With r²SCAN+rVV10, we obtain for a C atom (in CH3; bonded to 3 H, and to Si of the surface) of reacted AlMe3 (split into C2H6Al (on Ge) and CH3 (on Si)) on Si0.5Ge0.5(100)-(2×1), with one H on each dimer atom (coverage 0.82 per nm²) (remark: one random arrangement of the alloy; other products may be lower) a r(C-H) of 1.09 angstrom, a carbon–silicon bond distance to the surface of 1.87 angstrom and a z coordinate relative to the highest non-hydrogen atom of the slab without adsorbate of 1.6 angstrom.
With r²SCAN+rVV10, we obtain for a surface C atom (bonded to 3 H, and to C of the adsorbate; 1.1 Å below the adsorbate-free surface's top heavy atom) beside reacted EtCOOH (turned into C4H9O2 (with CH3 from the slab, on Si)) on trimethylsilylated α-cristobalite SiO2(101) (2.4 OSiMe3/nm², 2.4 OH/nm²) (adsorbed at a surface density of 0.61 × 10¹⁴ per cm²) (remark: one of several forms of this termination; other products may be lower) a r(C-H) of 1.09 angstrom and a C–C_ads bond length of 1.52 angstrom.
With r²SCAN+rVV10, we obtain for a C atom (bonded to H and 2 C) of intact adsorbed acetylacetone (enol) on a-HfO2 (6.7 OH/nm²) (adsorbed at a surface density of 0.84 × 10¹⁴ per cm²) (remark: one small patch, and a learned potential made the glass) a r(C-H) of 1.08 angstrom, a shortest C–C bond length of 1.37 angstrom, a largest bond length d(C–C) of 1.42 angstrom and a z coordinate relative to the highest non-hydrogen atom of the slab without adsorbate of -0.1 angstrom.
With r²SCAN+rVV10, we obtain for a C atom (in C4H10AlO; bonded to H, O and 2 C) of reacted AlMe2(OiPr) (split into C4H10AlO (on Si) and CH3 (on Si)) on adsorbate-free Si(100) with buckled Si-Si dimers in a p(2×2) arrangement (adsorbed at a surface density of 0.85 × 10¹⁴ per cm²) (remark: other products may be lower) a r(C-H) of 1.10 angstrom, a r(C-O) of 1.48 angstrom, a r(C-C) of 1.51 angstrom and a z coordinate relative to the highest non-hydrogen atom of the slab without adsorbate of 2.3 angstrom.
With r²SCAN+rVV10, we obtain for a C atom (bonded to 3 H and N) of intact adsorbed MeNH2 on clean Cu(111) (adsorbed at a surface density of 1.14 × 10¹⁴ per cm²) a r(C-H) of 1.09 angstrom, a r(C-N) of 1.48 angstrom and a z coordinate relative to the highest non-hydrogen atom of the slab without adsorbate of 3.0 angstrom.
Calculations on a C atom (in C8H13Pt; bonded to H, 2 C and Pt; one of 2 alike) of the adsorbed product of the step Pt(MeCp)Me3 → Pt(MeCp)Me2* + Me* on bare Ir(111) (coverage 0.98 per nm²) with r²SCAN+rVV10 (remark: the product may have lower forms) yield a r(C-H) of 1.08 angstrom, a r(C-C) of 1.42 angstrom, a r(C-Pt) of 2.34 angstrom and a z coordinate relative to the highest non-hydrogen atom of the slab without adsorbate of 3.6 angstrom.
With r²SCAN+rVV10, we obtain for a C atom (bonded to 3 H and C) of intact adsorbed EtSH on clean W(110) (adsorbed at a surface density of 0.88 × 10¹⁴ per cm²) (remark: at best metastable, as a reacted form is lower) a r(C-H) of 1.09 angstrom, a r(C-C) of 1.51 angstrom and a z coordinate relative to the highest non-hydrogen atom of the slab without adsorbate of 4.0 angstrom.
With r²SCAN+rVV10, we obtain for a C atom (in C2H5S; bonded to 2 H, C and S) of the adsorbed product of the step OH* + EtSH → SEt* + H2O on hydroxylated bixbyite In2O3(111), with 3.4 bridging OH per nm² (coverage 0.56 per nm²) (remark: the product may have lower forms) a r(C-H) of 1.09 angstrom, a r(C-C) of 1.52 angstrom, a r(C-S) of 1.84 angstrom and a z coordinate relative to the highest non-hydrogen atom of the slab without adsorbate of 1.8 angstrom.
With r²SCAN+rVV10, we obtain for a C atom (in C4H10AlO; bonded to H, O and 2 C) of reacted AlMe2(OiPr) (split into C4H10AlO (on Mo) and CH3 (on Mo)) on clean Mo(110) (adsorbed at a surface density of 0.89 × 10¹⁴ per cm²) (remark: other products may be lower) a r(C-H) of 1.10 angstrom, a r(C-O) of 1.46 angstrom, a r(C-C) of 1.51 angstrom and a z coordinate relative to the highest non-hydrogen atom of the slab without adsorbate of 3.1 angstrom.
Calculations on a C atom (bonded to 3 H and C; one of 9 alike) of gaseous tris(tert-butoxo)bismuth (Bi(OtBu)3) (single molecule in vacuum) with r²SCAN+rVV10 yield a r(C-H) of 1.09 angstrom and a r(C-C) of 1.53 angstrom.
With r²SCAN+rVV10, we obtain for a C atom (bonded to 3 H and C; C-C 1.52 Å) of intact adsorbed SiMe3(NEt2) on Ru(0001) slab with an ordered (2×2) overlayer of O adatoms in threefold hcp positions (¼ monolayer) (adsorbed at a surface density of 0.99 × 10¹⁴ per cm²) a r(C-H) of 1.09 angstrom and a z coordinate relative to the highest non-hydrogen atom of the slab without adsorbate of 3.6 angstrom.
With r²SCAN+rVV10, we obtain for a C atom (bonded to 3 H and C) of intact adsorbed EtSH on clean NiSi(010) (Pnma setting, b the shortest axis) (adsorbed at a surface density of 0.89 × 10¹⁴ per cm²) (remark: the thin slab distorts; the surface is metastable, as it has a lower form; at best metastable, as a reacted form is lower) a r(C-H) of 1.09 angstrom, a r(C-C) of 1.51 angstrom and a z coordinate relative to the highest non-hydrogen atom of the slab without adsorbate of 3.5 angstrom.
Calculations on a C atom (bonded to 3 H and N; one of 3 alike) of intact adsorbed AlH3(NMe3) on bare NiAl(110) (coverage 1.08 per nm²) with r²SCAN+rVV10 yield a r(C-H) of 1.09 angstrom, a r(C-N) of 1.48 angstrom and a z coordinate relative to the highest non-hydrogen atom of the slab without adsorbate of 4.4 angstrom.
Calculations on the H-C pair (H_i–C_i) in carbon (Fd-3m, No. 227) (charge state -1, Cs symmetry) with RPBE at r²SCAN's lattice yield a length of the defect's C-H bond of 1.021 angstrom.
Calculations on a C atom (in CH3; bonded to 3 H, and to Si of the surface) of reacted ZnMe2 (split into CH3Zn (on Co) and CH3 (on Si)) on clean Si-Co-Si trilayer-terminated CoSi2(111) (adsorbed at a surface density of 0.91 × 10¹⁴ per cm²) with r²SCAN+rVV10 (remark: other products may be lower) yield a r(C-H) of 1.09 angstrom, a carbon–silicon bond distance to the surface of 1.89 angstrom and a z coordinate relative to the highest non-hydrogen atom of the slab without adsorbate of 1.9 angstrom.
Calculations on a C atom (bonded to H, 2 C and Mg; C-C 1.42 Å, C-Mg 2.31 Å; one of 4 alike) of gaseous bis(ethylcyclopentadienyl)magnesium (Mg(EtCp)2) (single molecule in vacuum) with r²SCAN+rVV10 yield a r(C-H) of 1.08 angstrom.
Calculations on a C atom (bonded to 3 H and Al; C-Al 2.00 Å; one of 2 alike) of intact adsorbed AlMe3 on a-InGaZnO4 (6.9 OH/nm²) (adsorbed at a surface density of 0.86 × 10¹⁴ per cm²) with r²SCAN+rVV10 (remark: one small patch, and a learned potential made the glass; the surface is metastable, as it has a lower form; at best metastable, as a reacted form is lower) yield a r(C-H) of 1.10 angstrom and a z coordinate relative to the highest non-hydrogen atom of the slab without adsorbate of 1.4 angstrom.
Calculations on a C atom (in CH3In; bonded to 3 H and In) of reacted InMe3 (split into CH3In (on N) and 2 × CH3 (on Al)) on pristine AlN (10-10) facet (adsorbed at a surface density of 1.08 × 10¹⁴ per cm²) with r²SCAN+rVV10 (remark: other products may be lower) yield a r(C-H) of 1.09 angstrom, a r(C-In) of 2.14 angstrom and a z coordinate relative to the highest non-hydrogen atom of the slab without adsorbate of 3.7 angstrom.
With r²SCAN+rVV10, we obtain for a C atom (in C4H12NSi; bonded to 3 H and C; one of 3 alike) of the adsorbed product of the step O-H* + SiH2(NHtBu)2 → O-SiH2(NHtBu)* + tBuNH2 on surface-hydroxylated (0001) α-Al2O3 (areal density of bridging OH = 15.3 nm⁻²) (adsorbed at a surface density of 0.73 × 10¹⁴ per cm²) (remark: the product may have lower forms) a r(C-H) of 1.09 angstrom, a r(C-C) of 1.53 angstrom and a z coordinate relative to the highest non-hydrogen atom of the slab without adsorbate of 4.8 angstrom.
With r²SCAN+rVV10, we obtain for a C atom (in C2H6In; bonded to 3 H and In; one of 2 alike) of reacted InMe3 (split into C2H6In (on As) and CH3 (on Ga)) on pristine GaAs (110) facet (adsorbed at a surface density of 0.74 × 10¹⁴ per cm²) (remark: other products may be lower) a r(C-H) of 1.09 angstrom, a r(C-In) of 2.16 angstrom and a z coordinate relative to the highest non-hydrogen atom of the slab without adsorbate of 2.0 angstrom.
With r²SCAN+rVV10, we obtain for a C atom (bonded to 2 H, C and Ga; one of 3 alike) of intact adsorbed GaEt3 on non-crystalline Si3N4 functionalized with NH2 at 4.3 groups/nm² and NH at 4.3 groups/nm² (adsorbed at a surface density of 0.86 × 10¹⁴ per cm²) (remark: one small patch, and a learned potential made the glass; the surface is metastable, as it has a lower form) a r(C-H) of 1.10 angstrom, a r(C-C) of 1.53 angstrom, a r(C-Ga) of 2.00 angstrom and a z coordinate relative to the highest non-hydrogen atom of the slab without adsorbate of 0.3 angstrom.
With r²SCAN+rVV10, we obtain for a C atom (bonded to 2 H, N and C; one of 3 alike) of intact adsorbed Hf(NEtMe)4 on pristine (-111) facet of m-ZrO2 (adsorbed at a surface density of 0.75 × 10¹⁴ per cm²) a r(C-H) of 1.10 angstrom, a r(C-N) of 1.46 angstrom, a r(C-C) of 1.53 angstrom and a z coordinate relative to the highest non-hydrogen atom of the slab without adsorbate of 4.0 angstrom.
With r²SCAN+rVV10, we obtain for a C atom (bonded to 3 H and C; one of 2 alike) of intact adsorbed AlMe2(OiPr) on pristine C54 TiSi2(001) (adsorbed at a surface density of 0.64 × 10¹⁴ per cm²) (remark: the thin slab distorts; the surface is metastable, as it has a lower form; a bond of the surface opens) a r(C-H) of 1.09 angstrom, a r(C-C) of 1.52 angstrom and a z coordinate relative to the highest non-hydrogen atom of the slab without adsorbate of 3.7 angstrom.
With r²SCAN+rVV10, we obtain for a C atom (bonded to H, 2 C and Ru; C-C 1.41 to 1.43 Å, C-Ru 2.28 Å; one of 3 alike) of intact adsorbed Ru(EtCp)2 on clean Rh(111) (adsorbed at a surface density of 1.01 × 10¹⁴ per cm²) (remark: partly dissociated, with a bond stretched by over 18%) a r(C-H) of 1.08 angstrom and a z coordinate relative to the highest non-hydrogen atom of the slab without adsorbate of 3.9 angstrom.
Calculations on a C atom (bonded to 3 H and C; one of 2 alike) of gaseous methoxo(methyl)bis(methylcyclopentadienyl)zirconium (Zr(MeCp)2Me(OMe)) (single molecule in vacuum) with r²SCAN+rVV10 yield a r(C-H) of 1.09 angstrom and a r(C-C) of 1.49 angstrom.
With r²SCAN+rVV10, we obtain for a C atom (in C11H22HfN3; bonded to H and 2 C, and to Ru of the surface; one of 2 alike) of reacted HfCp(NMe2)3 (split into C11H22HfN3 (on Al and Ru) and H (on Ru)) on pristine RuAl (110) facet (adsorbed at a surface density of 1.00 × 10¹⁴ per cm²) (remark: other products may be lower) a r(C-H) of 1.09 angstrom, a shortest C–C bond length of 1.41 angstrom, a largest bond length d(C–C) of 1.46 angstrom, a carbon–ruthenium bond distance to the surface of 2.38 angstrom and a z coordinate relative to the highest non-hydrogen atom of the slab without adsorbate of 2.2 angstrom.
With r²SCAN+rVV10, we obtain for a C atom (bonded to 3 H and C; one of 4 alike) of gaseous tetraethoxotitanium (Ti(OEt)4) (single molecule in vacuum) a r(C-H) of 1.09 angstrom and a r(C-C) of 1.52 angstrom.